{"compound": "ordered Zr0.6Ti0.4S2", "space_group": "C2/m, no. 12", "method": "MACE-MPA-0+D3(BJ) (machine-learned potential)", "heat of formation [eV/atom]": -1.52}
{"compound": "CrIr4", "space_group": "I4/m, no. 87", "system": "(0 0 1) face, d_slab = 9.4 Å", "method": "MS1", "average DOS within approximately ±0.2 eV of the Fermi level [states/eV per atom]": 0.990, "spin polarisation near the Fermi level [%]": 10.80, "maximum site-projected spin moment [Bohr magnetons]": 3.323}
{"compound": "Cu3AgSi2S2Se4", "space_group": "P1, no. 1", "method": "MS0", "remark": "doubtful: it includes the strain energy of another functional's geometry", "heat of formation [eV/atom]": -0.27}
{"compound": "Mg2HgSe3", "space_group": "Cc, no. 9", "method": "MACE-MPA-0 (machine-learned potential)", "heat of formation [eV/atom]": -0.90}
{"compound": "Rh5Pt", "space_group": "P4/mmm, no. 123", "method": "MS0", "calculated bandgap [eV]": 0.00}
{"compound": "La2AlSi", "space_group": "P21/m", "system": "(100) surface, 17.5 Å film", "method": "WC", "calculated bandgap [eV]": 0.00}
{"compound": "InSbTe4", "space_group": "C2/m", "system": "(010) surface, 6.5 Å film", "method": "DFT-LDA", "electron affinity (EA) [eV]": 4.86}
{"compound": "Ga2Al3PAs4", "space_group": "Imm2", "system": "neutral Al-on-As antisite (site 2 of 4), 30-atom cell", "method": "DFT-LDA", "maximum site-projected spin moment [Bohr magnetons]": 0.022}
{"compound": "MgVO3", "space_group": "Cmcm, no. 63", "system": "(0 1 0) face, d_slab = 10.1 Å", "method": "r2SCAN meta-GGA", "γ_surf [J/m²]": 0.88}
{"compound": "ZrTi6Ge4", "space_group": "R-3m, no. 166", "method": "vdW-DF2", "remark": "doubtful: it includes the strain energy of another functional's geometry", "heat of formation [eV/atom]": -0.39}
{"compound": "Hf5Al11", "space_group": "P4mm, no. 99", "system": "aluminum-site tin (SnAl) (site 2 of 7), 1/22 substitution", "method": "GGA-PBEsol", "energy of substitution [eV]": 0.70}
{"compound": "Ta4FeCo", "space_group": "I422, no. 97", "system": "(1 0 0) face, d_slab = 12.1 Å", "method": "r2SCAN meta-GGA", "WF [eV]": 3.51}